Calculated properties

Task: estimate the LAK on r²SCAN geometries result for a Ga atom (bonded to 4 O; 2.68 Å from the defect) at an O vacancy holding one H (charge +1; as H on metal; the missing O was bonded to 1 In and 2 Ga; nearest metals Zn at 2.0 Å, In at 2.3 Å, Ga at 2.7 Å, Ga at 3.1 Å and Ga at 3.4 Å) in amorphous indium gallium zinc oxide with an atomic ratio of In:Ga:Zn = 1:4:1 (remark: such values missed their lab check; a learned potential made the glass; includes a lasting rearrangement of the glass).
Answer: ⁷¹Ga quadrupolar coupling constant C_Q 19.0 MHz

Q: What does r²SCAN+rVV10 give for brookite TiO2 with 1 Al for Ti and 1 P for Ti in 8 formula units (lowest arrangement found, stress-free) (remark: this method missed its lab check; the brookite cell is partly reconstructed; these methods wrongly put other TiO2 phases below rutile; the brookite cell's phonons weren't tested)?
A: The E − E_rutile is -51.0 meV per formula unit.

Task: estimate the LAK on r²SCAN geometries result for a Ga atom (neighbours O at 1.85, 1.86, 1.99, 2.02 and 2.05 Å; nearest metal Ga at 2.72 Å; 2.43 Å from the defect) at an O vacancy (charge +1; the missing O was bonded to 2 Ga and 1 Zn; nearest metals Ga at 1.9 Å, Zn at 2.3 Å, Ga at 2.4 Å, Ga at 2.9 Å and Ga at 3.3 Å) in amorphous Ga-Zn oxide (Ga:Zn = 2:1) (remark: a learned potential made the glass; this form is never the stable one in HSE06).
Answer: N_s↑ − N_s↓ in the atom's PAW sphere 0.002 electrons, n_p↑ − n_p↓ within the atomic PAW sphere 0.002 electrons and l = 2 spin population in the atom's PAW augmentation sphere 0.002 electrons

Q: What does rev-vdW-DF2 give for the reaction Al(CH3CH(CH2)CH3)3F* → Al(CH3CH(CH2)CH3)3* + F* on Al/Ir-terminated IrAl(110) (remark: this method missed its lab check; a bond is so stretched that an adsorbate may be little more than its pieces; the barrier may be far too high, as the path may not begin at the reactant's lowest pose)?
A: The activation barrier relative to the adsorbed reactant is 1.20 eV.

Q: What does B3LYP-D4/C-PCM give for breaking of the Ge–Si bond in the SiGe model compound GeH2(SiH3)-SiH3 by HF combined with HCl under aqueous conditions (3 additional explicit water molecules, 1 M preassociated etchant, direct pathway without adduct formation) (remark: this method missed its lab check; ωB97M-V's barriers for Ge and SiGe are far above those from measured etch rates)?
A: The rise in G at 25 °C evaluated between the same two points as the ωB97M-V barrier is 171.4 kJ mol⁻¹.

Q: What does B2GP-PLYP-D3(BJ)//ωB97X-D3(BJ) give for the gas-phase reaction e + BHFCl → BHCl + F⁺ + 2e (remark: not checked against measurements)?
A: The 0 K thermochemical threshold energy is 24.53 eV.

Q: What does transition-state theory on rev-vdW-DF2//r²SCAN+rVV10 give for pentakis(dimethylamido)tantalum adsorbed on clean Ru(0001) (A = 1.01 nm² per cell) (remark: this method missed its lab check on desorption)?
A: The activation energy for molecular desorption from the Arrhenius equation at 250 °C is 1.70 eV, the log10[k_des,mol (s⁻¹)] at 150 °C is 2.9, the log10[k_des,mol (s⁻¹)] at 250 °C is 6.8, the log10[k_des,mol (s⁻¹)] at 350 °C is 9.4 and the log10[k_des,mol (s⁻¹)] at 450 °C is 11.2.

Task: estimate the ωB97X-D3(BJ) result for gaseous TiOF⁻ (triplet, anion of: fluorooxotitanium) (remark: a ground state's spin is unsure).
Answer: harmonic frequency 1 of 3 (lowest to highest) 192 cm^-1, harmonic frequency 2 of 3 (lowest to highest) 554 cm^-1 and harmonic frequency 3 of 3 (lowest to highest) 959 cm^-1